Computed values

crystal & symmetry & case & functional & remark & result \\
\hline
W-Mo compound W$_2$Mo & C2/m & Ta-on-W substitution (next to 6 Mo and 2 W), on 1 of 16 sublattice sites & vdW-DF-C09 & - & near-Fermi-level density of states (DOS, window half-width ≈ 0.4 eV) 0.499 states/eV per atom \\
VPt2S6 & P-3m1 & Sb substituting for V, 1 in 4 & MACE-MPA-0 (machine-learned potential) & doubtful: it includes the strain energy of another functional's geometry & substitution energy 1.58 eV \\
Nb2CSe2 & R-3m & - & rev-vdW-DF2 & - & atomic volume 17.6 Å³/atom \\
ordered In$_{0.25}$Al$_{0.75}$As$_{0.5}$Sb$_{0.5}$ & Cmm2 & - & GGA-PBEsol & - & theoretical largest energy gap near the Fermi level 0.504 eV; theoretical HOMO-LUMO gap 0.504 eV \\
Ag-Ga compound Ag$_8$Ga & I4/mmm & (110) slab, film thickness 12.1 Å & SG4 & - & work function 4.10 eV \\
Ag-Cu compound Ag$_3$Cu$_7$ & P4mm & (110) slab, film thickness 5.8 Å & GGA-PBEsol & - & work function 4.69 eV \\
ordered ZrSnS$_{1.5}$Se$_{2.5}$ & P3m1 & neutral Sn-on-S antisite defect (site 3 of 3), calculated in a cell of 36 atoms & rVV10 & doubtful: the moment doesn't fit the electron count, so bands are partly filled on this k-mesh & net magnetic moment of the simulation cell (spin only) 1.246 μB; largest atomic spin magnetic moment 0.318 μB \\
Ta-Nb compound Ta$_4$Nb$_5$ & P$\bar{3}$m1 & (10$\bar{1}$0) slab, film thickness 16.1 Å & r2SCAN+SOC & - & work function 3.84 eV \\
Ag-Al compound Ag$_2$Al & Cm & (010) slab, film thickness 5.8 Å & HISS & doubtful & near-Fermi-level density of states (DOS, window half-width ≈ 0.2 eV) 0.211 states/eV per atom \\
BiCrF6 & R-3 & neutral Cr vacancy, 32-atom cell & HSE & - & theoretical largest energy gap near the Fermi level 3.843 eV; theoretical HOMO-LUMO gap 0.684 eV; net magnetic moment of the simulation cell (spin only) 6 μB; largest atomic spin magnetic moment 2.740 μB \\
NaY$_3$SiS$_7$ & P6$_3$ & neutral native Na interstitial, calculated in a cell of 24 atoms & r²SCAN & - & net magnetic moment of the simulation cell (spin only) 1.001 μB; largest atomic spin magnetic moment 0.316 μB \\
SrGe$_2$ (strontium digermanide) & R$\bar{3}$m & (11$\bar{2}$0) slab, film thickness 8.2 Å & GGA-PBEsol & - & E$_{vac}$ − E$_{CBM}$ 3.29 eV \\
Rb$_2$SiH$_5$F(100) slab & I4mm & film thickness 5.7 Å & r²SCAN & - & E$_{vac}$ − E$_{VBM}$ 4.46 eV \\
Ti$_6$CBi$_2$(101) slab & I4/mmm & film thickness 4.8 Å & HSE & - & E$_{vac}$ − E$_{VBM}$ 4.20 eV \\
NiAuSn3 & P21/c & - & r²SCAN & - & atomic volume 20.7 Å³/atom \\
Fe-Co-Ni compound Fe$_5$CoNi$_2$ & P2/m & well-separated dopants & DFT-LDA & - & near-Fermi-level density of states (DOS, window half-width ≈ 0.4 eV) 0.910 states/eV per atom; spin polarization near the Fermi level -59.97 %; net magnetic moment of the simulation cell (spin only) 32.94 μB; largest atomic spin magnetic moment 2.738 μB \\
HfZr5C5 & P-1 & neutral C vacancy (site 2 of 3), 33-atom cell, from the pure elements & r2SCAN+SOC & doubtful: it includes the strain energy of another functional's geometry & formation enthalpy 1.51 eV \\
strontium bismuth fluoride (SrBiF$_5$) & C2/c & (110) slab, film thickness 8.4 Å & r²SCAN & - & E$_{vac}$ − E$_{CBM}$ 1.64 eV \\
BaMgAsH(100) slab & P4/nmm & film thickness 11.0 Å & BEEF-vdW & - & theoretical lowest direct bandgap 1.310 eV \\
chromium titanium zirconium nitride (CrTiZrN$_3$) & I4mm & neutral Cr-on-Zr antisite defect, 30-atom host supercell, chemical potentials taken from the elemental phases & PET-OMat-S (machine-learned potential) & - & formation enthalpy 2.59 eV \\
ordered Cd$_{0.6}$Zn$_{0.4}$S$_{0.4}$Se$_{0.6}$ & R3m & - & PET-MAD-S 1.6 (machine-learned potential) & - & formation energy from the elements -0.81 eV/atom \\
tetragonal Heusler FeRh$_2$Sn & - & - & HSE & - & near-Fermi-level density of states (DOS, window half-width ≈ 0.2 eV) 0.212 states/eV per atom; spin polarization near the Fermi level -4.70 %; largest atomic spin magnetic moment 3.617 μB \\
platinum zinc aluminum silicide (Pt$_2$Zn$_4$AlSi) & - & (11-20) film, film thickness ~10 Å, plane indexed on the ordered lattice, Rh replacing the outermost Pt atoms & r²SCAN & - & work function 4.74 eV \\
gadolinium copper oxide (GdCuO$_2$) & R$\bar{3}$m & (11$\bar{2}$0) slab, film thickness 7.2 Å & HISS & - & largest atomic spin magnetic moment 6.909 μB \\
strontium titanium oxide (Sr$_4$Ti$_4$O$_{11}$) & Pmm2 & neutral vacant Sr site (site 1 of 4), calculated in a cell of 38 atoms & GGA-PBEsol & - & mean outward displacement of first-shell atoms from the defect site 0.104 Å; maximum host-atom displacement 0.184 Å \\
MgY2Te4 & C2/m & (010) surface, 6.4 Å film & GGA-PBEsol & - & E$_{vac}$ − E$_{CBM}$ 3.85 eV \\
Zr$_3$GeN$_2$ & P6$_3$/mmc & - & r²SCAN & - & near-Fermi-level density of states (DOS, window half-width ≈ 0.4 eV) 0.330 states/eV per atom \\
InSbSe$_3$ & Cmc2$_1$ & - & SCAN & - & m$_e$* 0.27 m_0 \\
platinum iron oxide (PtFeO$_2$) & R$\bar{3}$m & (11$\bar{2}$0) slab, film thickness 8.3 Å & MACE-MPA-0 (machine-learned potential) & - & surface energy 0.85 J/m^2 \\
Sr$_2$Ca$_2$SbBiO & I4mm & - & r²SCAN & - & formation energy from the elements -1.84 eV/atom \\
Ge8Se3STe4 & - & sheet & HSE & doubtful & E$_{vac}$ − E$_{VBM}$ 4.30 eV \\
ordered HfS$_{1.6}$Se$_{0.4}$ & P3m1 & - & r2SCAN+D3(BJ) & - & lattice parameter a 3.654 Å; length of lattice vector c 29.72 Å \\